First-principles data

According to rVV10, monoclinic GeZnO2 (space group #11) (cell parameters taken from SnZnO2) (remark: doubtful) has a hole effective mass (harmonic mean over directions) of 0.686 m_0.
According to PBEsol, monoclinic Na2GeO2 (space group #15) has a hole effective mass (harmonic mean over directions) of 3.479 m_0.
According to GLLB-SC, rhombohedral ScGa2AlO6 (space group #146) (+2.4% uniaxial strain parallel to [0001]) has a hole effective mass (harmonic mean over directions) of 2.652 m_0.
According to PBE, a nanosheet of Hf2ZrTiS8 has a hole effective mass (harmonic mean over directions) of 0.234 m_0.
At the GLLB-SC level, trigonal NaAgCl2 (space group #164) (-2.25% (0001) biaxial strain, out-of-plane dimension fixed) shows a hole effective mass (harmonic mean over directions) of 1.290 m_0.
At the PBE+D3(BJ) level, monoclinic CuAlI3Br (space group #8) (external pressure of 1 GPa) shows a hole effective mass (harmonic mean over directions) of 0.811 m_0.
According to PBEsol, orthorhombic Sr2HfPbO6 (space group #25) has a hole effective mass (harmonic mean over directions) of 1.378 m_0.
At the PBEsol level, monoclinic ordered Mg0.125Zn0.875O (space group #6) (-1.5% [001] uniaxial strain, lateral dimensions fixed) shows a hole effective mass (harmonic mean over directions) of 0.521 m_0.
At the PBE+D3+SOC level, trigonal ordered Cd0.5Zn0.5Te (space group #156) (external pressure of 6 GPa) shows a hole effective mass (harmonic mean over directions) of 0.210 m_0.
In the lab, unstrained TiO2 (anatase, I41/amd) shows a hole mass of 0.8 m_e (298 K). According to PBEsol, rutile TiO2 ((001) plane strained biaxially by +1.5%) (remark: doubtful) has a hole effective mass (harmonic mean over directions) of 6.933 m_0.
At the PBE level, MgCdZn2O4 (space group P4mm) (remark: doubtful) shows a hole effective mass (harmonic mean over directions) of 0.654 m_0.
At the LDA level, monoclinic LiGaSiO4 (space group #12) (external pressure of 12 GPa) (remark: doubtful) shows a hole effective mass (harmonic mean over directions) of 1.581 m_0.